amorphous phase of InGaZnO4 (270 K/ps quench), O atom (neighbours Ga at 1.84 Å (which has 4 O), Ga at 1.92 Å (4 O), In at 2.24 Å (5 O), In at 2.46 Å (6 O); 3.13 Å from the defect) at an O vacancy (charge +2; the missing O was bonded to 1 In, 1 Ga and 1 Zn; nearest metals Zn at 1.7 Å, In at 2.1 Å, Ga at 2.9 Å, Zn at 3.2 Å and Zn at 3.5 Å) by LAK with a full core hole on r2SCAN geometries (remark: such values missed their lab check; a learned potential made the glass; includes a lasting rearrangement of the glass) => O K-edge XAS onset shift vs. the same atom in the defect-free structure -0.11 eV, E_centroid(with defect) − E_centroid(without defect) for the same atom's O K-edge absorption 0.14 eV